r2SCAN+rVV10 run on Si(100)-(2×1):H with one H on each dimer atom, etch step (*Ge)(*Si)(*SiH)SiF + HF(g) → (*Si)(*SiH)SiF2 + *GeH (HF breaking the Si-Ge back bond; Ge in place of one of the site's Si neighbours), surface unit cell of 1.18 nm² (remark: this method missed its lab check on barriers) finished: E(TS) − E(adsorbed state) = 1.48 eV, transition-state energy vs. reactants at infinite separation = 1.10 eV, reverse activation barrier, E_a,rev = 1.82 eV
r2SCAN+rVV10 run on 6-cation-layer unsupported (101) slab of polar Pmn2_1 HfO₂, indexed on a 3.4 × 5.1 × 3.8 Å cell, 1×2 cell, with 1 × (O²⁻ added on the positive face and O²⁻ taken off on the negative face) per 52 Å² cell (remark: not checked against measurements; it may have no barrier to the lower form; only metastable) finished: mean nearest-neighbor cation–anion distance in cation layer 1 from the polarization's positive face = 2.061 Å, mean nearest-neighbor cation–anion distance in cation layer 2 from the polarization's positive face = 2.126 Å, mean nearest-neighbor cation–anion distance in cation layer 3 from the polarization's positive face = 2.128 Å, mean nearest-neighbor cation–anion distance in cation layer 4 from the polarization's positive face = 2.143 Å, mean nearest-neighbor cation–anion distance in cation layer 5 from the polarization's positive face = 2.128 Å, mean nearest-neighbor cation–anion distance in cation layer 6 from the polarization's positive face = 2.037 Å
rev-vdW-DF2 run on TiCl₂(ads) on TiN(100) with N/Ti termination finished: q_Bader(ads) = -0.17 e, ΔΦ upon adsorption (1 adsorbate per 1.07 nm²) = 0.68 eV, highest-frequency harmonic mode of the adsorbate = 415 cm-1
PBEsol on r2SCAN geometries run on Ti₂AlN [P6₃/mmc], Moᵢ center (remark: not checked against measurements; it pushes an atom of Al off its site) finished: heat of solution of Mo from bulk molybdenum = 3.45 eV